Calculations on the etch step CH2F2(g) → CH2F (on 1 O) + F (on 1 W) (CH2F2 breaking its C-F bond) on pristine monoclinic WO3(001) (1.08 nm² slab cell) with r²SCAN+rVV10 yield a Bader charge of the reacting W atom at the transition state of 3.21 e, a Bader charge of the reacting O atom at the transition state of -0.88 e, a Bader charge of the reacting C atom at the transition state of 0.95 e and a Bader charge of the reacting F atom at the transition state of -0.69 e.